[r2SCAN] Br2 Cr1 (P-3m1, #164) (remark: doubtful: it includes the strain energy of another functional's geometry): energy relative to the P42/mnm structure = 40.76 meV/atom
[PET-OMAD-S (machine-learned potential)] O1 Zn1: energy relative to the P42/mnm structure = -31.57 meV/atom